{"compound": "Hf₂WAl₃ intermetallic", "space_group": "R3̄m", "system": "Si_Al, 1 of 12 replaced", "method": "MS-B86bl", "density of states within about 0.4 eV of the Fermi level [states/eV per atom]": 0.609}
{"compound": "Ge₉Si₅Sn₂", "space_group": "Cm", "system": "Bi_Ge (site 2 of 9), 1 of 27 replaced", "method": "GFN1-xTB (tight binding)", "density of states within about 0.4 eV of the Fermi level [states/eV per atom]": 0.179}